Simulation summary

formula & symmetry & case & theory & remark & result \\
\hline
monoclinic HfO2 & P21/c & Zr on Hf's site next to interstitial H, charge -1, C1 symmetry, local vibrational mode: the 2nd highest of 3 & RPBE at r2SCAN's lattice & - & harmonic vibrational frequency 1370 cm^-1 \\
MeNH2 adsorbed on amorphous SiO2 with 4.1 OH per nm² & - & adsorbed as the whole molecule, 0.69 per square nanometre & RPBE-D3//r2SCAN+rVV10 & the same calculation in r2SCAN+rVV10 missed its lab check; one small patch, and a learned potential made the glass; the surface is metastable, as it has a lower form & adsorption energy E_ads (negative = exothermic) -0.98 eV \\
gaseous RuO & - & name: ruthenium monoxide & ωB97X-D3(BJ) & - & zero-point energy correction 0.058 eV; harmonic vibrational frequency 937 cm^-1 \\
bare a-InGaZnO₄ & - & reaction H2O → OH* + H* (dissociative adsorption), 1.16 nm² supercell & HSE06-D3(BJ)//r2SCAN+rVV10 & not checked against measurements; one patch of a glass that a learned potential made & reactant adsorption energy (negative if bound) -1.37 eV; reaction energy ΔE (separated reactants → product) -1.40 eV; reaction energy (from the separated reactants to the product, at the best site found) -1.58 eV \\
the aqueous cleavage of the Si-N bond of Si(NH2)3-NHSiH3 (a cluster model of silicon nitride) by HF with H3O⁺ & - & 3 further explicit waters, etchant at 1 mol/L, its parts already together, an alternative to the lowest path found, associative path & DLPNO-CCSD(T)/CBS//B3LYP-D4 plus ωB97M-V/SMD solvation & this method missed its lab check; ωB97M-V's Si-N barriers are far below those from measured etch rates & maximum Gibbs energy rise from the reactants or any minimum to a later transition state at 25 °C 69.7 kJ mol⁻¹ \\
an O vacancy in amorphous In-Ga-Zn oxide (In:Ga:Zn = 1:3:6) & - & 154-atom sample no. 8 & DD-PBE0 + transition-state theory with r2SCAN prefactors & a learned potential made the glass; not checked against measurements & log10 of the defect diffusion coefficient in cm²/s at 100 °C, with the Fermi level at the CBM and trapping at charge 0 -28.8; log10 of the defect diffusion coefficient in cm²/s at 200 °C, with the Fermi level at the CBM and trapping at charge 0 -22.9; log10 of the defect diffusion coefficient in cm²/s at 300 °C, with the Fermi level at the CBM and trapping at charge 0 -19.1; log10 of the defect diffusion coefficient in cm²/s at 400 °C, with the Fermi level at the CBM and trapping at charge 0 -16.4 \\
orthorhombic NiSi (nickel monosilicide) & Pnma & MnP prototype, b < a < c setting, isotropic in-plane tensile strain in (001), perpendicular direction free to relax & r2SCAN & - & energy relative to the unstrained crystal at 14% in-plane biaxial strain 241.9 meV atom⁻¹ \\
hydroxylated α-Al₂O₃(0001) (15.3 bridging OH/nm²) & - & O atom (in a molecule with no bond to the surface; bonded to H and C; donating an H bond to O) of intact adsorbed acetic acid, coverage 0.73 × 10¹⁴ cm⁻² & HSE06 ΔSCF on r2SCAN+rVV10 geometries & - & binding energy E_b of the oxygen 1s level with respect to the vacuum level of the surface without adsorbates (calibrated to one measured line) 537.56 eV; O 1s relative binding energy (substrate line set to zero) 3.41 eV \\
gas-phase ion-pair formation e⁻ + HfCl(OMe)2 → Hf(OMe)2⁺ + Cl⁻ + e⁻ & - & - & CCSD(T)//ωB97X-D3(BJ) & not checked against measurements & thermodynamic threshold (T = 0 K) 7.79 eV \\
elementary step *BH → *B + *H on Co(0001) & - & - & harmonic transition-state theory on r2SCAN+rVV10//rev-vdW-DF2 & the same calculation in rev-vdW-DF2 missed its lab check on barriers & 200 °C forward rate constant, log10(k/s⁻¹) 5.3; 300 °C forward rate constant, log10(k/s⁻¹) 6.7; 400 °C forward rate constant, log10(k/s⁻¹) 7.7; 300 °C reverse rate constant per site at unit coverages, log10(k/s⁻¹) 9.8 \\
sublimation Mg2(iPr-amd)4(s) → Mg2(iPr-amd)4(g) & - & 2 formula units per primitive cell of the C2/c molecular crystal & PBE0-D4//rev-vdW-DF2 & the same calculation in rev-vdW-DF2 missed its lab check on differences between like compounds & static-lattice sublimation energy 136.2 kJ mol⁻¹; Δ_subH at 298 K (approximated by static Δ_subE − 2RT) 131.2 kJ mol⁻¹; D4 dispersion correction to the static sublimation energy 164.0 kJ mol⁻¹ \\
Fd-3m germanium host with aluminum impurities at 3.12% occupancy of the Ge site (1.4×10²¹ cm⁻³) & - & neutral dopants in a periodic supercell, undoped r2SCAN lattice parameters, without SOC, CBM taken at L & LAK on r2SCAN geometries & not checked against measurements & E_VBM − E_F (pristine host, rigid bands, equal hole concentration) 0.486 eV; D(E_F) for rigid bands of the pure host at matched hole density 4.9e+21 per eV per cm³ \\
cubic indium phosphide & F-43m & V_In defect, charge -1, spin 1, about C2v symmetry, nucleus: In with 4 P at 2.56 Å, 4.8 Å from the atom with the most spin, mean of 6 alike & DD-PBE0 on HSE06 geometries & a lower, rearranged state exists; the ground state is unsure & site spin magnetisation (Voronoi-cell integration) -0.001 electrons \\
gaseous Nb(NtBu)(NEt2) & - & name: (tert-butylimido)(diethylamido)niobium & r2SCAN-D4//ωB97X-D3(BJ) & the singlet is spin-contaminated, so the true gap may differ much; a ground state's spin is unsure & singlet energy relative to the triplet (without ZPE) 0.14 eV \\
gaseous Si2H6⁻ & - & doublet, anion of: disilane & ωB97X-D3(BJ) & the ion is at best metastable & zero-point energy correction 1.210 eV; lowest harmonic vibrational wavenumber 183 cm^-1; highest harmonic vibrational frequency 2096 cm^-1 \\
the reaction cyclo[C(CHCH2)CHCHCHCH]* + O* → cyclo[C(CHCH)CHCHCHCH]* + OH* on Ir(111) & - & - & optB88-vdW//rev-vdW-DF2 & the same calculation in rev-vdW-DF2 missed its lab check & E_TS − E_IS, with the reactants adsorbed separately as the initial state 1.60 eV \\